Relaxed structures from a DFT study of Mg on In's site next to Si on In's site in In2O3 (Ia-3)

They can include metastable forms and reference structures, such as a clean host or a free molecule. Learned potentials proposed many of the starting structures, and made any amorphous part.

A periodic cell (In62MgO96Si), relaxed in HSE06:
160
Lattice="-10.1395 0 10.1395 -10.1395 0 -10.1395 0 -10.1395 -10.1395" pbc="T T T"
O -8.951 -9.04 -16.762
O -11.708 -8.939 -16.326
In -10.148 -7.586 -15.527
In -7.596 -9.783 -15.195
O -13.639 -8.934 -14.096
O -8.986 -8.512 -13.971
O -11.229 -6.588 -14.019
O -6.252 -9.041 -13.651
In -14.862 -10.138 -12.674
In -9.793 -10.094 -12.675
In -12.61 -7.568 -12.683
Mg -10.581 -4.966 -12.712
In -7.531 -7.567 -12.602
O -11.309 -8.995 -11.697
O -5.912 -6.765 -11.552
O -14.077 -8.553 -11.35
O -3.887 -8.633 -11.335
O -11.547 -6.225 -11.299
O -11.27 -3.494 -11.348
O -8.574 -8.872 -11.235
O -8.525 -5.963 -11.188
In -10.103 -7.53 -10.417
In -12.664 -9.782 -10.152
In -12.625 -4.745 -10.172
In -2.524 -9.811 -10.14
Si -7.573 -5.126 -10.118
In -5.081 -7.604 -9.884
In -15.202 -7.607 -9.799
In -10.166 -2.56 -9.833
O -8.472 -4.052 -9.172
O -16.789 -8.967 -9.026
O -6.629 -8.871 -9.032
O -11.295 -8.605 -8.952
O -13.616 -6.262 -9.05
O -3.623 -6.252 -9.031
O -6.554 -5.898 -9.009
O -11.701 -1.191 -9.017
O -1.122 -8.57 -8.938
O -14.073 -3.511 -8.943
O -9.237 -6.763 -8.71
O -14.035 -9.025 -8.58
O -3.892 -9.004 -8.586
O -16.397 -6.189 -8.573
O -11.282 -3.943 -8.569
O -8.956 -1.21 -8.58
In -4.761 -5.039 -7.656
In -5.409 -10.113 -7.595
In -17.749 -7.61 -7.605
In -12.676 -7.61 -7.607
In -7.684 -7.613 -7.635
In -2.564 -7.604 -7.602
In -14.863 -5.066 -7.608
In -9.814 -5.109 -7.578
In -7.592 -2.562 -7.61
In -12.674 -2.535 -7.603
In -10.48 -0.008 -7.601
O -1.226 -6.184 -6.66
O -6.278 -4.002 -6.662
O -8.957 -9.06 -6.609
O -11.359 -6.186 -6.593
O -16.41 -3.949 -6.607
O -14.016 -1.108 -6.633
O -16.331 -8.581 -6.27
O -6.216 -8.527 -6.294
O -14.112 -6.639 -6.288
O -4.014 -6.611 -6.303
O -9.019 -3.52 -6.31
O -11.252 -1.569 -6.262
O -11.71 -8.945 -6.181
O -18.732 -6.269 -6.203
O -13.646 -3.868 -6.181
O -3.524 -3.877 -6.208
O -6.639 -1.215 -6.187
O -8.552 -6.278 -6.136
In -10.143 -7.618 -5.401
In -15.219 -2.541 -5.395
In -5.062 -2.537 -5.414
In -7.615 -9.807 -5.062
In -12.673 -5.41 -5.072
In -2.527 -5.398 -5.066
In -7.605 -4.738 -5.051
In -12.677 -0.333 -5.07
In -17.788 -4.736 -5.043
In -15.209 -7.61 -4.731
In -5.068 -7.6 -4.728
In -10.135 -2.525 -4.733
O -13.638 -8.944 -3.965
O -16.792 -6.272 -3.983
O -11.7 -3.867 -3.956
O -1.594 -3.86 -3.955
O -8.58 -1.176 -3.957
O -9.016 -8.584 -3.864
O -11.232 -6.639 -3.852
O -6.628 -6.268 -3.931
O -6.193 -3.503 -3.888
O -14.097 -1.566 -3.876
O -3.959 -1.568 -3.875
O -16.33 -3.523 -3.809
O -6.261 -9.041 -3.507
O -13.978 -6.183 -3.545
O -3.868 -6.186 -3.513
O -19.122 -4.024 -3.457
O -8.948 -3.937 -3.513
O -11.33 -1.098 -3.505
In -15.519 -5.105 -2.557
In -12.665 -7.617 -2.542
In -7.603 -7.613 -2.528
In -10.485 -5.069 -2.534
In -5.408 -5.076 -2.53
In -17.801 -2.607 -2.526
In -12.668 -2.521 -2.542
In -7.603 -2.515 -2.535
In -2.538 -2.55 -2.534
In -4.716 -0.007 -2.539
O -11.304 -9.024 -1.562
O -8.952 -6.187 -1.566
O -3.884 -3.978 -1.554
O -14.046 -3.931 -1.571
O -16.405 -1.212 -1.575
O -6.27 -1.101 -1.554
O -6.193 -6.639 -1.186
O -11.262 -3.501 -1.2
O -19.152 -1.589 -1.187
O -9.027 -1.527 -1.196
O -8.557 -8.967 -1.111
O -11.727 -6.265 -1.096
O -6.643 -3.866 -1.118
O -13.643 -1.181 -1.119
O -3.508 -1.22 -1.108
O -16.831 -4.047 -0.935
In -10.137 -7.612 -0.343
In -15.195 -2.537 -0.34
In -5.065 -2.538 -0.332
In -7.604 -5.411 0.001
In -12.688 -4.725 -0.006
In -17.741 -0.373 -0.004
In -7.606 -0.317 0.003
In -10.138 -2.527 0.338
O -8.573 -3.867 1.118
O -11.706 -1.21 1.107
O -9.019 -6.638 1.187
O -14.082 -3.491 1.185
O -16.332 -1.593 1.194
O -6.185 -1.533 1.202
O -11.34 -3.968 1.551
O -8.937 -1.101 1.563
In -9.804 -5.074 2.531
In -12.661 -2.536 2.542
In -7.607 -2.527 2.548
In -15.557 -0.003 2.538
In -10.497 -0.002 2.535
O -14.016 -1.116 3.5
O -9.032 -3.506 3.883
O -11.252 -1.574 3.88
O -6.625 -1.183 3.964
In -12.669 -0.35 5.073
In -10.161 -2.573 5.442
O -8.578 -1.224 6.193
O -11.338 -1.107 6.642
In -9.789 -0.012 7.599

A periodic cell (In62MgO96Si), relaxed in DD-r2SCAN (23.2% exact exchange):
160
Lattice="-10.079 0 10.079 -10.079 0 -10.079 0 -10.079 -10.079" pbc="T T T"
O -8.895 -8.99 -16.664
O -11.638 -8.885 -16.227
In -10.088 -7.542 -15.436
In -7.55 -9.726 -15.105
O -13.558 -8.879 -14.014
O -8.935 -8.461 -13.887
O -11.159 -6.551 -13.933
O -6.219 -8.988 -13.567
In -9.734 -10.035 -12.6
In -12.537 -7.523 -12.607
Mg -10.511 -4.943 -12.633
In -7.493 -7.518 -12.53
O -11.245 -8.946 -11.628
O -5.88 -6.722 -11.482
O -3.868 -8.582 -11.271
O -13.997 -8.503 -11.285
O -11.198 -3.475 -11.283
O -8.522 -8.818 -11.167
O -11.484 -6.192 -11.228
O -8.478 -5.925 -11.126
In -10.044 -7.488 -10.357
In -2.509 -9.755 -10.081
In -12.588 -9.727 -10.092
Si -7.53 -5.092 -10.059
In -12.55 -4.718 -10.112
In -5.052 -7.562 -9.827
In -10.105 -2.547 -9.774
In -15.112 -7.563 -9.742
O -8.424 -4.023 -9.118
O -16.688 -8.912 -8.975
O -6.591 -8.818 -8.981
O -13.535 -6.228 -8.999
O -3.6 -6.219 -8.982
O -6.516 -5.862 -8.954
O -11.631 -1.188 -8.966
O -11.223 -8.555 -8.898
O -1.112 -8.52 -8.884
O -13.993 -3.491 -8.889
O -9.181 -6.719 -8.661
O -13.948 -8.976 -8.53
O -3.866 -8.956 -8.536
O -16.302 -6.15 -8.523
O -11.219 -3.923 -8.518
O -8.901 -1.2 -8.529
In -5.377 -10.054 -7.551
In -17.642 -7.566 -7.56
In -12.6 -7.565 -7.563
In -7.633 -7.563 -7.59
In -2.548 -7.559 -7.559
In -14.775 -5.037 -7.563
In -4.739 -5.015 -7.613
In -12.599 -2.521 -7.558
In -7.548 -2.548 -7.564
In -10.417 -0.009 -7.557
In -9.757 -5.077 -7.532
O -8.9 -9.007 -6.573
O -11.293 -6.148 -6.556
O -1.22 -6.146 -6.622
O -6.246 -3.983 -6.623
O -16.314 -3.93 -6.57
O -13.931 -1.099 -6.595
O -6.176 -8.476 -6.258
O -14.03 -6.601 -6.252
O -3.994 -6.574 -6.269
O -8.97 -3.498 -6.273
O -16.23 -8.531 -6.235
O -18.619 -6.234 -6.165
O -3.505 -3.856 -6.17
O -11.183 -1.56 -6.227
O -11.641 -8.892 -6.142
O -8.501 -6.242 -6.097
O -13.565 -3.844 -6.142
O -6.6 -1.211 -6.148
In -10.082 -7.574 -5.37
In -15.128 -2.526 -5.363
In -5.032 -2.526 -5.382
In -7.57 -9.75 -5.033
In -12.597 -5.378 -5.043
In -2.512 -5.368 -5.036
In -17.681 -4.709 -5.016
In -7.561 -4.71 -5.02
In -12.601 -0.332 -5.04
In -15.119 -7.565 -4.704
In -5.038 -7.556 -4.701
In -10.075 -2.511 -4.705
O -16.691 -6.236 -3.964
O -13.557 -8.891 -3.945
O -6.59 -6.234 -3.912
O -11.631 -3.843 -3.936
O -1.585 -3.838 -3.936
O -6.153 -3.483 -3.862
O -14.015 -1.558 -3.851
O -3.939 -1.562 -3.851
O -8.529 -1.171 -3.936
O -8.966 -8.534 -3.84
O -11.163 -6.6 -3.829
O -16.23 -3.5 -3.787
O -6.227 -8.991 -3.486
O -13.893 -6.145 -3.523
O -3.845 -6.148 -3.493
O -8.894 -3.916 -3.49
O -11.264 -1.09 -3.484
O -19.005 -4.006 -3.437
In -12.59 -7.574 -2.528
In -7.558 -7.569 -2.514
In -15.426 -5.074 -2.544
In -10.423 -5.039 -2.519
In -5.377 -5.046 -2.515
In -17.695 -2.593 -2.51
In -12.592 -2.507 -2.527
In -7.559 -2.501 -2.519
In -2.523 -2.538 -2.52
In -14.775 0.001 -2.519
In -4.689 -0.009 -2.524
O -11.239 -8.975 -1.554
O -8.897 -6.149 -1.558
O -13.96 -3.912 -1.563
O -16.309 -1.202 -1.567
O -3.86 -3.958 -1.546
O -6.235 -1.093 -1.545
O -6.154 -6.601 -1.182
O -11.192 -3.482 -1.195
O -19.039 -1.581 -1.181
O -8.977 -1.52 -1.191
O -8.507 -8.912 -1.102
O -11.657 -6.232 -1.088
O -6.605 -3.842 -1.109
O -13.562 -1.177 -1.11
O -3.486 -1.216 -1.1
O -16.731 -4.019 -0.93
In -10.077 -7.568 -0.342
In -15.104 -2.523 -0.338
In -5.036 -2.524 -0.33
In -7.56 -5.379 0.001
In -12.613 -4.7 -0.006
In -17.635 -0.37 -0.004
In -7.562 -0.314 0.002
In -10.078 -2.514 0.334
O -8.522 -3.843 1.108
O -11.638 -1.207 1.098
O -8.968 -6.601 1.181
O -14.003 -3.473 1.18
O -16.233 -1.586 1.188
O -6.146 -1.525 1.195
O -11.275 -3.949 1.542
O -8.883 -1.093 1.553
In -9.746 -5.045 2.515
In -12.587 -2.525 2.526
In -7.562 -2.512 2.531
In -15.462 -0.006 2.522
In -10.433 -0.003 2.519
O -13.93 -1.11 3.478
O -8.981 -3.486 3.856
O -11.182 -1.567 3.854
O -6.587 -1.179 3.942
In -12.593 -0.35 5.042
In -10.101 -2.561 5.409
O -8.526 -1.222 6.153
O -11.272 -1.1 6.602
In -9.732 -0.015 7.554
